DFT results

The bound H–vacancy pair, with the vacancy on the Mo site, in molybdenum disilicide (I4/mmm, No. 139) was studied in RPBE on rescaled r2SCAN geometries (remark: not checked against measurements), where its log10 of the vacancies per host atom needed to trap half of the H (100 °C) equals -8.7, its log10 of the vacancies per host atom needed to trap half of the H (400 °C) equals -5.1 and its log10 of the vacancies per host atom needed to trap half of the H (800 °C) equals -3.5.